DFT-PBEsol predicts that a trigonal Bi2BaO6(10-11) slab (P-31m, No. 162) (11.1 Å film) has an E_vac − E_CBM of 5.64 eV. DFT-HSE06 predicts that a tetragonal MnMg4STe4(100) slab (I-4, No. 82) (19.7 Å film) has an E_vac − E_CBM of 3.83 eV. HSE12 gives a 2D slab of orthorhombic WSTe (Pmma, No. 51) (3 layers) an E_vac − E_CBM of 3.62 eV. r2SCAN+rVV10 predicts that a 2D slab of orthorhombic CrSCl (Pmmn, No. 59) (2 layers) has an E_vac − E_CBM of 5.73 eV. MS1 predicts that the (11-20) surface of CsO3Br (R3m) (16.1 Å film) has an E_vac − E_CBM of 1.58 eV. DFT (LDA) predicts that an orthorhombic ordered Si0.5Ge0.25Sn0.25(100) slab (Fmm2, No. 42) (12.1 Å film, hydrogen-capped) has an E_vac − E_CBM of 3.73 eV. DFT-HSE06 predicts that the (001) surface of NbO2 (P21/c) (5.1 Å film) (remark: doubtful: this k-mesh is coarse for a metal) has an E_vac − E_CBM of 4.06 eV. HSE06@PBE gives a rhombohedral HgNa4P2(11-20) slab (R-3m, No. 166) (12.4 Å film) an E_vac − E_CBM of 2.66 eV. DFT-PBEsol predicts that the (001) surface of CuBiO3 (P21/c) (12.6 Å film) has an E_vac − E_CBM of 4.95 eV. DFT-r2SCAN gives a rhombohedral CsBr3(11-20) slab (R-3m, No. 166) (6.4 Å film) an E_vac − E_CBM of 4.48 eV. WC gives a monoclinic CuLaSrTe3(010) slab (P21/m, No. 11) (6.6 Å film) an E_vac − E_CBM of 3.29 eV. DFT-r2SCAN gives a trigonal MnSb2O6(11-20) slab (P-31m, No. 162) (10.4 Å film) an E_vac − E_CBM of 5.86 eV. PBEsol+D3 gives a tetragonal PbSr4Se5(100) slab (I4/m, No. 87) (14.7 Å film) an E_vac − E_CBM of 2.11 eV. PBEsol+D3(BJ) gives the (010) surface of Ag2GeS2Te (Imm2) (11.9 Å film) an E_vac − E_CBM of 4.81 eV. DFT-r2SCAN predicts that a 2D slab of ordered In0.5Al0.25Ga0.25S0.75Se0.25 (remark: doubtful) has an E_vac − E_CBM of 4.02 eV. DFT (LDA) gives a film, in (11-20) orientation, of InCdSbSe (about 9 Å thick (on the ordered crystal's own axes), with As for the outermost Sb) an E_vac − E_CBM of 4.34 eV. DFT-r2SCAN gives a monoclinic IrCuS2(100) slab (P2/m, No. 10) (11.8 Å film) an E_vac − E_CBM of 3.57 eV. PBEsol+D3(BJ) gives an antifluorite Mg2Ge(111) slab (Fm-3m, No. 225) (7.4 Å film) an E_vac − E_CBM of 2.76 eV. DFT-HSE06 predicts that an orthorhombic ordered InAs0.5Sb0.5(110) slab (Pmc21, No. 26) (11.6 Å film) has an E_vac − E_CBM of 3.96 eV. rev-vdW-DF2 predicts that the (100) surface of BaCdBiF (P4/nmm) (9.3 Å film) has an E_vac − E_CBM of 2.68 eV. DFT-PBEsol gives a hexagonal CuSrAs(11-20) slab (P63/mmc, No. 194) (4.2 Å film) an E_vac − E_CBM of 2.69 eV. DFT-r2SCAN predicts that a trigonal Co2BaF6(11-20) slab (P-31m, No. 162) (8.0 Å film) has an E_vac − E_CBM of 3.53 eV. DFT-HSE06 predicts that an orthorhombic NaO(010) slab (Immm, No. 71) (19.4 Å film) has an E_vac − E_CBM of 1.75 eV. vdW-DF-cx predicts that an orthorhombic Sr2OTe(110) slab (Cmcm, No. 63) (16.2 Å film) has an E_vac − E_CBM of 2.81 eV.